DFT results

- Ge9C in R3m, +0.8% [0001] uniaxial strain: GGA-PBEsol (remark: without LO-TO splitting) highest phonon wavenumber at q = 0 (without LO–TO splitting) 613 1/cm
- BaCaGa in P4/nmm: PET-OMAD-S (machine-learned potential) (remark: without LO-TO splitting) highest phonon wavenumber at q = 0 (without LO–TO splitting) 174 1/cm
- Y2ZrP3 in I4/mmm, biaxially strained by -0.5% in the (001) plane: r²SCAN (remark: without LO-TO splitting) highest phonon wavenumber at q = 0 (without LO–TO splitting) 333 1/cm
- LiZnSeCl in R3m: GGA-PBEsol (remark: without LO-TO splitting) highest phonon wavenumber at q = 0 (without LO–TO splitting) 334 1/cm